{"compound": "GaN", "system": "nickel interstitial defect, charge 0, atom: Ga with 3 N at 1.87 to 2.27 Å and 1 Ni at 2.08 Å, 2.1 Å from the defect", "method": "HSE06 ΔSCF on r²SCAN geometries", "remark": "such values missed their lab check, which had only other elements", "binding-energy shift of the Ga 2p photoemission peak from its position in the defect-free material [eV]": 0.07}
{"compound": "GaN/Si3N4 heterostructure formed on the polar surfaces of GaN", "system": "Ga atom (bonded to 1 H at 1.76 Å and 4 N at 2.00 to 2.01 Å; bonded to the added H; 4.0 Å into the GaN from the interface at the N face (000-1) of GaN) at interstitial H (charge -1; 4.6 Å into the GaN from the interface at the N face (000-1) of GaN) in a stack", "method": "HSE06 ΔSCF", "remark": "atoms' shifts narrowly missed their lab check; one small model of the interface", "Ga 2p binding energy shift referenced to the average in the interior of defect-free GaN [eV]": -0.69}
{"compound": "Al2O3 on the cation-terminated In0.5Ga0.5As(001) surface", "system": "Ga atom (bonded to 1 O at 1.84 Å, 1 F at 1.87 Å and 2 As at 2.45 to 2.54 Å; bonded to the added F; 0.6 Å into the In0.5Ga0.5As from the interface) at a Ga dangling bond (backed by two As and one O) with added F (charge 0; at the interface) in a stack", "method": "PBEsol ΔSCF on HSE06 geometries", "remark": "atoms' shifts narrowly missed their lab check; one small model of the interface; the alloy is an ordered stand-in", "ΔBE (Ga 2p, same atom, with defect minus without) [eV]": 0.39, "initial-state component of the Ga 2p CLS vs. the same atom in the defect-free cell [eV]": 0.14, "final-state (screening) contribution to the Ga 2p binding energy shift relative to the same atom in the defect-free structure [eV]": 0.25}
{"compound": "GaAs", "system": "rhodium interstitial defect, charge -1, atom: Ga with 4 As at 2.45 to 2.56 Å and 1 Rh at 2.47 Å, 2.5 Å from the defect", "method": "r²SCAN ΔSCF", "remark": "such values missed their lab check, which had only other elements; one k-point can split like atoms by about 0.3 eV", "binding-energy shift of the Ga 2p photoemission peak from its position in the defect-free material [eV]": -0.64, "Ga 2p initial-state CLS vs. defect-free bulk [eV]": -0.56, "final-state relaxation contribution to the Ga 2p BE shift from the perfect-lattice value [eV]": -0.08}
{"compound": "GaP", "system": "complex of cadmium on the gallium site and a missing gallium atom, charge -2, atom: Ga with 4 P at 2.36 to 2.63 Å, 3.5 Å from the defect", "method": "HSE06 ΔSCF on r²SCAN geometries", "remark": "such values missed their lab check, which had only other elements; one k-point can split like atoms by about 0.3 eV", "binding-energy shift of the Ga 2p photoemission peak from its position in the defect-free material [eV]": -0.13}
{"compound": "amorphous In-Ga-Zn-O (In:Ga:Zn = 1:3:6)", "system": "Ga atom (neighbours O at 1.81, 1.83, 1.86 and 1.91 Å; nearest metal Zn at 2.88 Å), melt-quench model no. 5, without defects", "method": "r²SCAN ΔSCF", "remark": "not checked against measurements; a learned potential made the glass", "core-electron binding energy shift ΔCEBE of Ga 2p from the Ga mean in the defect-free film [eV]": 0.19}
{"compound": "amorphous In-Ga-Zn-O (In:Ga:Zn = 1:2:1)", "system": "Ga atom (with a share of the trapped electrons; neighbours O at 1.90, 1.92 and 1.93 Å; nearest metal Zn at 2.49 Å; 1.69 Å from the defect) at an O vacancy (charge 0; the missing O was bonded to 2 Ga and 1 Zn; nearest metals Zn at 1.6 Å, Ga at 1.7 Å, Ga at 2.3 Å, Ga at 2.8 Å and Zn at 3.7 Å)", "method": "r²SCAN ΔSCF", "remark": "not checked against measurements; a learned potential made the glass", "core-electron binding energy shift ΔCEBE of Ga 2p from the Ga mean in the defect-free film [eV]": -0.66}
{"compound": "all-amorphous Al2O3-on-InGaZnO4 stack", "system": "Ga atom (bonded to 5 O at 1.81 to 2.21 Å; 3.7 Å from the defect's centre; 0.9 Å into the amorphous InGaZnO4 from the interface) at C on O's site with added H (charge +7; 4.6 Å into the amorphous InGaZnO4 from the interface) in a stack", "method": "HSE06 ΔSCF", "remark": "atoms' shifts narrowly missed their lab check; one small model of the interface; includes a wider rearrangement of the stack; an unsure alignment; atoms move off their sites", "Ga 2p BE shift (reference: mean peak position inside the amorphous InGaZnO4, defect absent) [eV]": 1.64}
{"compound": "amorphous In-Ga oxide (In:Ga = 1:5)", "system": "Ga atom (with a share of the trapped electrons; neighbours O at 1.88, 1.97 and 2.03 Å; nearest metal Ga at 2.52 Å; 1.51 Å from the defect) at an O vacancy with one H 2.2 Å away (charge -1; as H on metal; the missing O was bonded to 3 Ga; the metals nearest to the vacant site are Ga at 1.5 Å, Ga at 1.6 Å, Ga at 2.2 Å, In at 3.2 Å and Ga at 3.4 Å)", "method": "LAK ΔSCF on r²SCAN geometries", "remark": "not checked against measurements; a learned potential made the glass; metals trap two of the electrons, and in HSE06 such forms are almost never as stable as charge +1; without the cell's charged background, about 0.2 eV higher per unit of positive charge", "core-electron binding energy shift ΔCEBE of Ga 2p from the Ga mean in the defect-free film [eV]": -0.37}
{"compound": "amorphous In-Ga-Zn-O (In:Ga:Zn = 3:2:1)", "system": "Ga atom (with a share of the trapped electrons; neighbours O at 1.84, 1.93 and 2.01 Å; nearest metal Zn at 2.39 Å; 1.67 Å from the defect) at an O vacancy with one H 3.5 Å away (charge -1; as H on metal; the missing O was bonded to 1 Ga and 3 Zn; the metals nearest to the vacant site are Zn at 1.5 Å, Ga at 1.7 Å, Zn at 2.0 Å, In at 3.3 Å and Ga at 3.5 Å)", "method": "r²SCAN ΔSCF", "remark": "not checked against measurements; a learned potential made the glass; metals trap two of the electrons, and in HSE06 such forms are almost never as stable as charge +1; without the cell's charged background, about 0.2 eV higher per unit of positive charge", "core-electron binding energy shift ΔCEBE of Ga 2p from the Ga mean in the defect-free film [eV]": -0.34}
{"compound": "amorphous Ga-Zn oxide (Ga:Zn = 2:1)", "system": "Ga atom (neighbours O at 1.86, 1.90, 1.95 and 2.27 Å; H at 1.55 Å; nearest metal Ga at 2.86 Å; 1.55 Å from the defect) at an O vacancy holding one H (charge +1; as H on metal; the missing O was bonded to 2 Ga and 1 Zn; nearest metals Ga at 1.7 Å, Zn at 3.0 Å, Ga at 3.0 Å, Ga at 3.2 Å and Ga at 3.5 Å)", "method": "HSE06 ΔSCF on r²SCAN geometries", "remark": "not checked against measurements; a learned potential made the glass; includes a lasting rearrangement of the glass; without the cell's charged background, about 0.2 eV higher per unit of positive charge", "core-electron binding energy shift ΔCEBE of Ga 2p from the Ga mean in the defect-free film [eV]": -0.27}
{"compound": "GaN/SiO2 heterostructure formed on the polar surfaces of GaN", "system": "Ga atom (bonded to 3 N at 1.93 to 1.99 Å and 1 O at 1.96 Å; bonded to the added O; 0.8 Å into the GaN from the interface at the Ga face (0001) of GaN) at a Ga dangling bond (backed by three N) with added O (charge -1; 0.2 Å into the GaN from the interface at the Ga face (0001) of GaN) in a stack", "method": "HSE06 ΔSCF", "remark": "atoms' shifts narrowly missed their lab check; one small model of the interface", "Ga 2p binding energy shift referenced to the average in the interior of defect-free GaN [eV]": -0.32}
{"compound": "amorphous GaZnO_x (Ga/Zn = 1/2)", "system": "Ga atom (with a share of the trapped electrons; neighbours O at 1.84, 1.88 and 1.92 Å; nearest metal Zn at 2.53 Å; 1.54 Å from the defect) at an O vacancy (charge 0; the missing O was bonded to 2 Ga and 2 Zn; nearest metals Ga at 1.5 Å, Zn at 1.5 Å, Ga at 1.9 Å, Zn at 2.9 Å and Ga at 3.5 Å)", "method": "r²SCAN ΔSCF", "remark": "not checked against measurements; a learned potential made the glass", "core-electron binding energy shift ΔCEBE of Ga 2p from the Ga mean in the defect-free film [eV]": -0.60}
{"compound": "amorphous InGaZnO4 (cooled at 270 K/ps)", "system": "Ga atom (neighbours O at 1.87, 1.87 and 1.87 Å; H at 1.53 Å; nearest metal Zn at 3.02 Å; 1.53 Å from the defect) at an O vacancy with one H 4.6 Å away (charge +1; as H on metal; the missing O was bonded to 1 In and 3 Zn; the metals nearest to the vacant site are Zn at 1.9 Å, Zn at 2.3 Å, In at 2.6 Å, Zn at 2.9 Å and Ga at 3.2 Å)", "method": "r²SCAN ΔSCF", "remark": "not checked against measurements; a learned potential made the glass; includes a lasting rearrangement of the glass; without the cell's charged background, about 0.2 eV higher per unit of positive charge", "core-electron binding energy shift ΔCEBE of Ga 2p from the Ga mean in the defect-free film [eV]": -0.74}
{"compound": "all-amorphous Al2O3-on-In3GaZn2O8 stack", "system": "Ga atom (bonded to 3 O at 1.89 to 1.92 Å and 1 In at 2.71 Å; 1.8 Å from the defect's centre; 1.2 Å into the amorphous In3GaZn2O8 from the interface) at an O vacancy (charge 0; 1.1 Å into the amorphous In3GaZn2O8 from the interface) in a stack", "method": "r²SCAN ΔSCF on HSE06 geometries", "remark": "atoms' shifts narrowly missed their lab check; one small model of the interface; includes a wider rearrangement of the stack; atoms move off their sites", "ΔBE (Ga 2p, same atom, with defect minus without) [eV]": -0.61}
{"compound": "amorphous GaZnO_x (Ga/Zn = 5/1)", "system": "Ga atom (neighbours O at 1.82, 1.84, 1.89 and 1.90 Å; nearest metal Ga at 3.06 Å; 2.35 Å from the defect) at interstitial H (charge +1; as a hydroxyl; nearest metals Ga at 2.4 Å, Ga at 2.5 Å, Ga at 2.7 Å, Ga at 3.1 Å and Ga at 3.4 Å)", "method": "r²SCAN ΔSCF", "remark": "not checked against measurements; a learned potential made the glass; includes a lasting rearrangement of the glass; without the cell's charged background, about 0.2 eV higher per unit of positive charge", "core-electron binding energy shift ΔCEBE of Ga 2p from the Ga mean in the defect-free film [eV]": 0.59}
{"compound": "Ga2O3 (amorphous)", "system": "Ga atom (with a share of the trapped electrons; neighbours O at 1.89, 1.89 and 1.93 Å; nearest metal Ga at 2.54 Å; 4.1 Å from the defect) at interstitial H (charge -1; as a hydroxyl; nearest metals Ga at 2.4 Å, Ga at 2.5 Å, Ga at 2.7 Å, Ga at 2.7 Å and Ga at 2.8 Å)", "method": "LAK ΔSCF on r²SCAN geometries", "remark": "not checked against measurements; a learned potential made the glass; metals trap two of the electrons; without the cell's charged background, about 0.2 eV higher per unit of positive charge", "core-electron binding energy shift ΔCEBE of Ga 2p from the Ga mean in the defect-free film [eV]": -1.04}
{"compound": "amorphous In-Ga-Zn-O (In:Ga:Zn = 1:4:1)", "system": "Ga atom (neighbours O at 1.83, 1.85, 1.85 and 1.95 Å; nearest metal Ga at 3.07 Å), melt-quench model no. 7, without defects", "method": "HSE06 ΔSCF on r²SCAN geometries", "remark": "not checked against measurements; a learned potential made the glass", "core-electron binding energy shift ΔCEBE of Ga 2p from the Ga mean in the defect-free film [eV]": 0.38}
{"compound": "amorphous In-Ga oxide (In:Ga = 1:2)", "system": "Ga atom (neighbours O at 1.81, 1.83, 1.83 and 1.85 Å; nearest metal Ga at 2.99 Å; 2.44 Å from the defect) at interstitial H (charge +1; as a hydroxyl; nearest metals Ga at 2.4 Å, In at 2.6 Å, In at 2.7 Å, In at 3.0 Å and Ga at 3.1 Å)", "method": "HSE06 ΔSCF on r²SCAN geometries", "remark": "not checked against measurements; a learned potential made the glass; without the cell's charged background, about 0.2 eV higher per unit of positive charge", "core-electron binding energy shift ΔCEBE of Ga 2p from the Ga mean in the defect-free film [eV]": 0.67}
{"compound": "GaN(0001)–Al2O3 interface structure", "system": "Ga atom (bonded to 2 N at 1.92 to 1.95 Å and 2 O at 1.93 to 1.97 Å; 1.8 Å from the defect's centre; 0.9 Å into the GaN from the interface at the Ga face (0001) of GaN) at an N vacancy (charge +3; 1.5 Å into the GaN from the interface at the Ga face (0001) of GaN) in a stack", "method": "r²SCAN ΔSCF on HSE06 geometries", "remark": "atoms' shifts narrowly missed their lab check; one small model of the interface; the glass has partly ordered; includes a wider rearrangement of the stack; atoms move off their sites", "ΔBE (Ga 2p, same atom, with defect minus without) [eV]": 1.67}
{"compound": "amorphous InGaO_x (In/Ga = 3/1)", "system": "metal with a share of the trapped electrons at an O vacancy holding one H (charge -1; with two electrons trapped on metals)", "method": "LAK ΔSCF on r²SCAN geometries", "remark": "not checked against measurements; a learned potential made the glass; without the cell's charged background, about 0.2 eV higher per unit of positive charge; most sites may ionize in a larger cell; some sites aren't minima in HSE06; some sites include a lasting rearrangement of the glass; most sites are probably less stable than at charge +1", "average Ga 2p binding energy shift for 8 sites occupied by Ga, with respect to the Ga average in the defect-free film [eV]": -0.51, "minimum Ga 2p core-level shift (CLS) across 8 Ga sites, referenced to the mean Ga binding energy in the defect-free film [eV]": -0.87, "XPS binding-energy shift of Ga 2p from the gallium average in the defect-free film (highest value among 8 sites where the probed atom is Ga) [eV]": -0.10, "average In 3d binding energy shift for 25 sites occupied by In, with respect to the In average in the defect-free film [eV]": -0.47, "minimum In 3d core-level shift (CLS) across 25 In sites, referenced to the mean In binding energy in the defect-free film [eV]": -0.84, "XPS binding-energy shift of In 3d from the indium average in the defect-free film (highest value among 25 sites where the probed atom is In) [eV]": 0.23}
{"compound": "amorphous In-Ga-Zn-O (In:Ga:Zn = 2:3:1)", "system": "Ga atom (with a share of the trapped electrons; neighbours O at 1.83, 1.90 and 1.90 Å; nearest metal In at 2.59 Å; 2.18 Å from the defect) at an O vacancy (charge 0; the missing O was bonded to 2 In, 1 Ga and 1 Zn; nearest metals In at 1.9 Å, Ga at 2.2 Å, Zn at 2.4 Å, In at 2.8 Å and Ga at 3.5 Å)", "method": "LAK ΔSCF on r²SCAN geometries", "remark": "not checked against measurements; a learned potential made the glass", "core-electron binding energy shift ΔCEBE of Ga 2p from the Ga mean in the defect-free film [eV]": -1.12}
{"compound": "amorphous In-Ga-Zn oxide (In:Ga:Zn = 3:1:2)", "system": "Ga atom (with a share of the trapped electrons; neighbours O at 1.86, 1.87 and 2.00 Å; nearest metal In at 2.68 Å; 2.76 Å from the defect) at interstitial H (charge -1; as a hydroxyl; nearest metals Zn at 2.6 Å, In at 2.8 Å, Ga at 2.8 Å, In at 2.8 Å and Zn at 2.9 Å)", "method": "r²SCAN ΔSCF", "remark": "not checked against measurements; a learned potential made the glass; it may ionize in a larger cell; metals trap two of the electrons, and in HSE06 such forms are almost never as stable as charge +1; without the cell's charged background, about 0.2 eV higher per unit of positive charge", "core-electron binding energy shift ΔCEBE of Ga 2p from the Ga mean in the defect-free film [eV]": -0.87}
{"compound": "amorphous In-Ga-Zn-O (In:Ga:Zn = 2:1:3)", "system": "Ga atom (with a share of the trapped electrons; neighbours O at 1.86, 1.88 and 1.94 Å; nearest metal Zn at 2.53 Å; 1.56 Å from the defect) at an O vacancy (charge 0; the missing O was bonded to 1 Ga and 3 Zn; nearest metals Ga at 1.6 Å, Zn at 1.7 Å, Zn at 1.9 Å, Zn at 2.4 Å and Zn at 3.4 Å)", "method": "HSE06 ΔSCF on r²SCAN geometries", "remark": "not checked against measurements; a learned potential made the glass", "core-electron binding energy shift ΔCEBE of Ga 2p from the Ga mean in the defect-free film [eV]": -0.58}